DFT results

(001)Si/SiO2 structure, O atom (bonded to 2 Si at 1.62 to 1.63 Å with an angle of 131°; 3.3 Å from the defect's centre; 3.0 Å into the amorphous SiO2 from the interface) at a Si dangling bond (backed by three Si, a model of the Pb1 centre) with added SH (charge 0; 0.4 Å into the amorphous SiO2 from the interface) in a stack
functional: HSE06 ΔSCF
remark: atoms' shifts narrowly missed their lab check; one small model of the interface
core-level O 1s binding-energy shift (relative to the same atom without the defect): -0.01 eV

underdense amorphous InGaZnO4 of density 4.75 g/cm³, O atom (neighbours Ga at 1.86 Å (which has 4 O), Ga at 1.95 Å (4 O), In at 2.05 Å (5 O)), pristine structure from quench run 1
functional: LAK ΔSCF on r2SCAN geometries
remark: not checked against measurements; a learned potential made the glass
core-level O 1s binding-energy shift (relative to its element's mean in the defect-free film): 0.66 eV